Calculated properties

According to r2SCAN+rVV10, one rhenium atom on a free-standing graphene sheet with a 21.8° tilt boundary of 5- and 7-membered carbon rings (remark: this method missed its lab check) has a lowest-energy-site energy with respect to bulk rhenium of 7.27 eV, an energy change on moving one Re atom from the bulk to the transition state for crossing the sheet of 10.25 eV, an energy relative to an adatom on the pristine sheet at its deepest site of -0.53 eV and a transition-state energy of through-layer migration, adatom on the pristine layer as reference of 2.46 eV.